Task: estimate the r2SCAN meta-GGA result for orthorhombic Zr7Co2Au2 [Imm2].
Answer: absorption of a small sphere in water (400 to 700 nm) 15 μm²/μm³ and absorption of a small sphere in water (700 to 1350 nm) 4.5 μm²/μm³

Q: What does r2SCAN+U give for natrochalcite-type NaNi2Mo2O10H3?
A: The electrons per atom (filled shells, H 1s) is 0.3 and the band centre from the valence band top (filled shells, H 1s) is -6.70 eV.

Task: estimate the r2SCAN meta-GGA result for orthorhombic PtSn2 [Pnnm].
Answer: electrons per atom (filled shells, Pt 5d) 9.0, band centre from the Fermi level (filled shells, Pt 5d) -3.64 eV, electrons per atom (filled shells, Sn 5s) 1.6, band centre from the Fermi level (filled shells, Sn 5s) -7.09 eV, electrons per atom (filled shells, Sn 5p) 2.4 and band centre from the Fermi level (filled shells, Sn 5p) -3.09 eV

Task: estimate the r2SCAN+rVV10 result for monoclinic Ba3Bi [P2_1/m].
Answer: net magnetic moment 0.2 μB/atom

Task: estimate the HSE06 hybrid DFT result for orthorhombic K2Na2Sb2F10·3H2O [Cmcm].
Answer: calculated least direct gap 6.13 eV, calculated band gap with spin-orbit coupling 6.03 eV and calculated least direct gap with spin-orbit coupling 6.10 eV

Q: What does HSE06 hybrid DFT give for hexagonal AgNbS2 [P6_3/mmc]?
A: The calculated band gap is 0.1 eV.

Task: estimate the r2SCAN meta-GGA result for monoclinic CaTi2TeO8 [C2/m].
Answer: electrons per atom (filled shells, O 2p) 5.0 and band centre from the valence band top (filled shells, O 2p) -2.54 eV

Q: What does r2SCAN meta-GGA give for tetragonal Hf2TaGa2 [P4/mbm]?
A: The states at the Fermi level is 0.64 per eV per atom.

Q: What does r2SCAN meta-GGA give for tetragonal CaGeAs [P4/nmm]?
A: The formation energy is -0.8 eV/atom.

Task: estimate the r2SCAN meta-GGA result for orthorhombic Ni5Ge [Cmme].
Answer: largest spin moment within a sphere 0.62 μB

Task: estimate the r2SCAN meta-GGA result for monoclinic Hf4Zn2In5 [P2/m].
Answer: states at the Fermi level per eV per atom of its element (Hf 5d) 0.50, states at the Fermi level per eV per atom of its element (Zn 3d) 0.012, states at the Fermi level per eV per atom of its element (In 5s) 0.009 and states at the Fermi level per eV per atom of its element (In 5p) 0.12

Task: estimate the r2SCAN meta-GGA result for rhombohedral Mo2ZnC [R3m].
Answer: formation energy 0.0 eV/atom

Q: What does r2SCAN meta-GGA give for rhombohedral BaSr2TeO6 [R-3]?
A: The quadrupole coupling size (O) is 6.29 MHz and the highest NQR line (O) is 1.87 MHz.

Q: What does r2SCAN meta-GGA give for the 193Ir Mössbauer effect in tetragonal Y2CoIrB2N2 [P-4m2]?
A: The isomer shift against Ir metal (Ir) is 1.38 mm/s.

Q: What does r2SCAN meta-GGA give for tetragonal FeRh12Pt3 [P4/mmm]?
A: The net magnetic moment is 0.2 μB/atom.

Q: What does r2SCAN meta-GGA give for orthorhombic LaAuGa [Imm2]?
A: The elastic constant (C11) is 162 GPa, the elastic constant (C12) is 44.5 GPa, the elastic constant (C13) is 63.8 GPa, the elastic constant (C22) is 108 GPa, the elastic constant (C23) is 50.7 GPa and the elastic constant (C33) is 131 GPa.